Computed values

Crystal, Space group, System, Method, Remark, Result
t-phase ZrO2 (space group P42/nmc), -, "in-plane lattice fixed to the polar phase's (011) plane at -1% biaxial strain, most stable orientation of this phase", DFT (LDA), not checked against measurements, mean electronic dielectric constant 5.57
perovskite cell of 8 BaTiO3 units with 2 of its titanium atoms replaced by zirconium, -, "space group Cm, single quasi-random configuration, relaxed stress-free cell", DFT-PBEsol, not checked against measurements, "lowest optical phonon frequency at q = 0 (40-atom cell, no non-analytic correction) 86 cm⁻¹; max. optical phonon freq. at Γ (40-atom cell, no NAC) 808 cm⁻¹"
4H-SiC, "P63mc, No. 186", "nearest-neighbor N_C–C_Si pair, 4H host, complex of charge +1 spanning the Si site (4 C atoms 1.88–1.89 Å away) and the C site (4 Si atoms 1.88–1.90 Å away)", DFT-r2SCAN, -, C Bader charge averaged over 2 atoms located 4.0 Å from the center of the defect -2.73 e
rutile TiO2 with 2 Ga for Ti and 2 Ta for Ti in 8 formula units, -, "lowest arrangement found, stress-free, space group Cm, the ideal rutile cell's axes a ≤ b, single domain at 0 K and fixed strain", DFT-PBEsol, "the same calculation in r2SCAN+rVV10 missed its lab check; a very soft mode makes the permittivity uncertain along one axis; functionals disagree on whether it's polar; the cell is polar, so this may be a frozen ferroelectric's response; undoped rutile TiO2 comes out much too soft", smallest principal component of the static permittivity tensor 76.4; median eigenvalue of the static permittivity tensor ε_s 89.6; static relative permittivity ε_r (maximum principal value) 362
silicon dangling bond with three oxygen back bonds near the interface between SiO2 and Si(001) (model 2), -, "2.6 Å into the amorphous SiO2 from interface 1, total charge 0, reaction: Si-H + H′2 → Si-H′ + HH′", DFT-r2SCAN, one path at one site in one model; the same calculation in HSE06 missed its lab check, "forward barrier height 2.74 eV; reverse reaction barrier 2.71 eV; reaction energy, ΔE 0.03 eV"
bond cleavage in isolated GeH(NH2)2⁻ giving GeH(NH2)⁻ + NH2, -, -, ωB97M-V//ωB97X-D3(BJ), not checked against measurements, energy of dissociation at 0 K 3.13 eV
gas-phase dissociative ionization e⁻ + Ti(CH2SiMe3)Cl3 → TiCl3⁺ + CH2SiMe3 + 2 e⁻, -, -, PBE0-D3(BJ)//ωB97X-D3(BJ), not checked against measurements, thermodynamic threshold (T = 0 K) 11.33 eV
a-InGaZnO4 (cooling rate 270 K/ps), -, "Ga atom (neighbours O at 1.86, 1.89, 1.89 and 1.92 Å; H at 1.80 Å; nearest metal Zn at 2.97 Å; 1.8 Å from the defect) at interstitial H (charge -1; as H on metal; nearest metals Ga at 1.8 Å, Zn at 1.8 Å, Zn at 2.0 Å, Ga at 2.7 Å and In at 3.5 Å)", HSE06 ΔSCF on r²SCAN geometries, "not checked against measurements; a learned potential made the glass; usually not the lowest form at this charge; without the cell's charged background, about 0.2 eV higher per unit of positive charge", Ga 2p core-level binding energy shift relative to the Ga average in the defect-free film -0.33 eV
amorphous SiOₓ with x = 1.5 (modelled as Si44O66), -, "reaction Si-Si + NH3 → Si-NH2 + H-Si of one molecule with one Si-Si bond, at the bond with the lowest transition state found", r²SCAN+rVV10, "barely checked against measurements; the glass is a bond-switching model; probably about 0.2 eV too low, to judge by coupled cluster on molecules", reaction barrier measured from the molecule's most stable state beside the bond 1.19 eV
monoclinic HfO2, "P21/c, No. 14", "nearest-neighbor O_i–Si_Hf pair, charge +1, spin 1/2, about C1 symmetry, nucleus: Si with 6 O at 1.72 to 1.88 Å, part of the defect, 1.83 Å from the atom with the most spin", PBEsol on HSE06 geometries, -, Voronoi spin population of the atom -0.005 electrons
adsorbed Al(CH3CH(CH2)CH3)F on RuAl(100) with Al termination, -, -, rev-vdW-DF2, -, q_Bader(ads) 0.23 e; work function shift on adsorption at 1 adsorbate per 1.07 nm² 0.00 eV; harmonic ν_max of the adsorbate 2999 cm⁻¹
gas-phase dissociative ionization e⁻ + MgH(NEtMe) → MgH⁺ + NEtMe + 2 e⁻, -, -, ωB97M-V//ωB97X-D3(BJ), not checked against measurements, thermodynamic threshold (T = 0 K) 9.86 eV
amorphous In-Ga-Zn oxide (In:Ga:Zn = 2:1:1), -, "O atom (neighbours Zn at 1.92 Å (which has 4 O), In at 2.06 Å (6 O), In at 2.13 Å (6 O), In at 2.23 Å (5 O); 3.37 Å from the defect) at an O vacancy holding one H (charge -1; as H on metal; the missing O was bonded to 1 In and 2 Ga; nearest metals Ga at 1.9 Å, In at 2.0 Å, Ga at 2.7 Å, Zn at 3.1 Å and Zn at 3.3 Å)", LAK on r²SCAN geometries, "such values missed their lab check; a learned potential made the glass; it may ionize in a larger cell; metals trap two of the electrons, and in HSE06 such forms are almost never as stable as charge +1", electric quadrupole coupling constant C_Q of the O-17 nucleus -1.56 MHz; quadrupolar asymmetry parameter η_Q 0.39
zinc-blende SiGe, F-43m, "interstitial H next to interstitial O, an ordered alloy, charge 0, spin 1/2, about Cs symmetry, nucleus: Si with 4 Ge at 2.40 Å, 5.98 Å from the atom with the most spin", DD-PBE0 on HSE06 geometries, this charge is never the stable one, Voronoi spin population of the atom 0.026 electrons
P at the symmetric tilt GB in hcp Ru with boundary plane (10-11) and tilt axis [1-210], -, "occupying Ru lattice sites, 1.52 solutes per nm²", PBEsol + Landauer transport, the same calculation in r2SCAN missed its lab check on pure metals' clean boundaries; may not be converged, solute contribution to the specific grain boundary resistance 0.178 fΩ m²; resistance–area product (RA) 0.462 fΩ m²; average electron reflection coefficient 42.8 %; Landauer conductance per unit cross-sectional area 0.9257 ×10¹⁵ S/m²
single Ne atom interacting with a perfect free-standing monolayer of 1H-TaS2, -, -, optB86b-vdW on rev-vdW-DF2 geometries, r2SCAN+rVV10 missed its lab check on the few such cases measured, "physisorption binding energy E_b (negative for a bound state) -0.063 eV; adsorption energy in the well inside the pore (vs. free gas, negative if bound) 5.33 eV"
pristine (100) surface of TiN, -, "reaction [C2H5S]* + Ru(tmm)(CO)3 → [C2H5S]Ru(tmm)(CO)2* + CO (Ru(tmm)(CO)3 = tricarbonyl(trimethylenemethane)ruthenium) at a full inhibitor layer of ethanethiol (bound by EtSH → C2H5S* + ½ H2; 5.0 per nm²), simulation cell cross-section 1.78 nm²", r²SCAN+rVV10, an unconfirmed saddle; other bonds change too, QTAIM charge of the reacting S atom at the transition state -0.52 e; QTAIM charge of the reacting Ru atom at the transition state 0.86 e; QTAIM charge of the reacting C atom at the transition state 1.00 e
one Hf atom filling a single Ni vacancy 1.7 Å beneath the Ni/Si-terminated (111) facet of NiSi, -, "b < a < c setting, Hf relaxes off-site", r²SCAN+rVV10 on rescaled rev-vdW-DF2 geometries, "the same calculation in rev-vdW-DF2 missed its lab check on pure metals; a host atom moved far off its site; reference state: metastable, as a structure with a displaced host atom lies lower", energy of the impurity at this site relative to the same kind of site 4.0 Å deep (negative means more stable here) -1.27 eV
rutile-type TiO2 with 2 substitutional Al on the Ti sublattice and 1 vacancy on the O sublattice per 8-formula-unit cell, -, "epitaxial (110) film at 50% of the coherent strain on MoO2, lowest in energy of the configurations tested, space group Cm, referred to ideal rutile axes, a ≤ b", DFT-PBEsol, the same calculation in PBEsol on the r2SCAN+rVV10 structure missed its lab check, optical dielectric constant along the a axis 5.47; ion-clamped dielectric constant along b 5.47; high-frequency relative permittivity parallel to the c axis 6.54
otherwise H-covered Si(110), -, "cell's unreacted Si-H bonds (8, held in place) around the step SiH2Cl2(g) → SiHCl2* + H* (at two bonded surface atoms (bare Ge and bare Ge)), 1.3 nm² cell", PBEsol Born charges, "not checked against measurements; the product may have lower forms; rough, from few k-points", "summed IR stretch intensity (after the step, E ⊥ surface) 44 km/mol"
fluorine incorporated in place of oxygen in an amorphous In-Ga-O network (In-to-Ga ratio of 1 to 2), -, "O site, first shell in the undefected cell: 2 Ga at 1.89, 2.10 Å + 2 In at 2.21, 2.24 Å", DFT-r2SCAN, a learned potential made the glass; not checked against measurements; one site in one model; in a larger cell the conduction band may take its electrons; includes a lasting rearrangement of the glass, trap depth E_c − E_t (1+/1-) -0.94 eV
gas-phase DEA reaction SnH2F + e⁻ → SnH2 + F⁻, -, -, PBE0-D3(BJ)//ωB97X-D3(BJ), not checked against measurements, thermodynamic threshold (T = 0 K) 0.62 eV
"breakup of surface-bound CHCHC into an adsorbed CHCC fragment and one hydrogen adatom on the scandium/silicon-terminated (010) face of ScSi (c the shortest axis, b the longest)", -, -, rev-vdW-DF2, -, "length of the breaking C-H bond in the transition state 1.62 Å; absolute value of the transition-state imaginary frequency, frozen slab 885 cm⁻¹; Bader charge on the adsorbate in the transition state (net) -2.41 e; zero-point vibrational energy correction to the forward reaction barrier -0.19 eV"
"polar orthorhombic (Pca21) ZrO2 with Gd on 12.5% of the cation sites, Si on 6.25% of the cation sites and compensating vacancies on 3.12% of the O sites", -, "stress-free, one quasi-random Zr26Gd4Si2O62 cell", DFT-HSE06, not checked against measurements; the polar phase is strongly distorted, mean electronic dielectric constant 4.44
aqueous complex formation ([Sn(H2O)5]^2+ + C6H5N3 = [Sn(C6H5N3)(H2O)3]^2+ + 2 H2O), -, "ligand, in any protonation state: benzotriazole", r²SCAN-D4/SMD//B3LYP-D4 with no outer waters, the same calculation in ωB97M-V/SMD missed its lab check; the method's mean absolute error on like measurements is 8.8 log units, binding constant expressed as log10 K at 25 °C -0.8
AuCu3-type LaSn3, -, -, DFT-HSE06, not checked against measurements; the lattice has imaginary phonons at 295 K in one or more functionals, "spin-summed Fermi surface area 31.6 Å⁻²; Fermi velocity averaged over the Fermi surface 11.1 ×10⁵ m/s; electronic density of states at the Fermi energy, N(E_F) 0.555 states/(eV atom)"
In-doped wurtzite Zn0.67Mg0.33O with In on 8.33% of cation sites and charge-compensating vacancies on 4.17% of cation sites, -, "zero stress, one Zn26Mg16In4O48 special quasirandom structure (SQS), single-domain", DFT-r2SCAN, the same calculation in r2SCAN+rVV10 missed its lab check, "piezoelectric strain constant d33 58.3 pm/V; piezoelectric strain constant d31 -19.6 pm/V; piezoelectric strain constant d15 -7.5 pm/V; thin-film piezoelectric coefficient d33,f along c, substrate-clamped 22.67 pm/V"
clean Si0.25Ge0.75(001) 2x1, -, "reaction GeH4(g) → GeH3* + H* (dissociative adsorption) at the two atoms of one dimer (bare Si and bare Si), periodic surface cell, 2.51 nm²", RPBE//r²SCAN+rVV10, not checked against measurements; one random arrangement of the alloy, "adsorption energy before reaction, E(adsorbed) − E(separated) 0.03 eV; reaction energy from separated reactants to product -1.71 eV"
"Si(GeH3)2F-H + OH⁻ (aqueous Si-H cleavage, SiGe cluster model)", -, "3 additional explicit water molecules, 1 M etchant, associative mechanism", ωB97M-V/SMD//B3LYP-D4, this method missed its lab check, largest free energy barrier at 25 °C measured from the reactants or any preceding minimum 62.9 kJ mol⁻¹; log10 of the per-bond transition state theory rate in s⁻¹ at 25 °C in 1 M etchant 1.8
gas-phase DEA reaction WF2Cl + e⁻ → WF2 + Cl⁻, -, -, PBE0-D3(BJ)//ωB97X-D3(BJ), not checked against measurements; a ground state's spin is unsure, thermodynamic threshold (T = 0 K) 0.70 eV
gaseous AlCl(NMe2)2, -, name: chlorobis(dimethylamido)aluminium, ωB97X-D3(BJ), -, net atomic charge of aluminum in the Hirshfeld scheme 0.57 e; net atomic charge of chlorine in the Hirshfeld scheme -0.22 e; Hirshfeld partial charge on each N(CH3)2 ligand -0.17 e
C, Fd-3m, "N on C's site next to O on C's site, in its lowest form at each charge", DFT-HSE06, -, "lowest eigenvalue of the elastic dipole tensor in charge state -1, with the Fermi level at the VBM (positive for lattice expansion) -8.2 eV; middle eigenvalue of the elastic dipole tensor, charge state -1, E_F at the valence band maximum (positive for lattice expansion) 19.3 eV; maximum principal elastic dipole, charge -1, E_F − E_VBM = 0 (positive for expansion) 27.2 eV"